Computed values

bulk InAs (F-43m) in which Te substitutes for 6.25% of the As (N_Te = 1.1×10²¹ cm⁻³), periodic array of neutral dopants, at the undoped r2SCAN+rVV10 lattice / r²SCAN (remark: not checked against measurements) / change from spin-orbit coupling in the Fermi level's depth in the band (undoped host with as many electrons in rigid bands): -0.004 eV